With r2SCAN meta-GGA, we obtain for neutral antisite nickel on the yttrium sublattice (14-fold site) in Y₅Ni₂Bi [No. 69] (32-site supercell) a DOS within ~0.4 eV of E_F of 0.898 states/eV per atom.